GaIn<sub>4</sub>AsSb<sub>4</sub> (R3m, #160) by r2SCAN -> volume 33 Å³/atom
Sn<sub>2</sub>Cu<sub>2</sub>Mg<sub>2</sub>Sr (R-3m, #166) by PBEsol -> ΔE<sub>f</sub> -0.3 eV/atom
ZnAgPd<sub>3</sub>(0 0 1) (C2/m, #12), 14.1 Å slab by PBEsol -> WF 4.6 eV
ZnCaAsH(11-20) (R-3m, #166), 4.1 Å slab by HSE06 -> ionization energy 5.0 eV